Calculated properties

## SiC: 4H-SiC with 3 C added, in charge state +1, structure 13c2f5
PBEsol results
ΔE vs. initial structure: -5.23 eV

## CaNb3O3 (space group Pm-3m), (111) surface
DFT (r2SCAN) results
specific surface energy: 0.9 J/m^2

## tetragonal YRuSi (space group P4/nmm)
DFT (r2SCAN) results
magnetization M: 0.0 μB/atom

## Ca2BeF6 (space group C2/c)
DFT (r2SCAN) results
electronic contribution to the dielectric constant from r2SCAN: 2.18

## hexagonal SrNi3Zn2 (space group P6/mmm)
DFT (r2SCAN) results
ρ: 7.12 g/cm³
energy relative to competing phases: 7 meV atom⁻¹
cohesive energy Ec: 3.31 eV/atom
electronic DOS g(EF): 0.48 per eV per atom

## Si: silicon with 3 C and 2 N added, structure 366e1a
PBEsol results
ΔE vs. initial structure: -4.10 eV

## zircon-type ZrSiO4
DFT (r2SCAN) results
energy gain upon hole self-trapping: 0.33 eV
hole polaron level depth (ε_pol − E_VBM): 1.28 eV

## rhombohedral LiTlO2 (space group R-3m)
r²SCAN+rVV10 results
enthalpy of formation: -0.8 eV/atom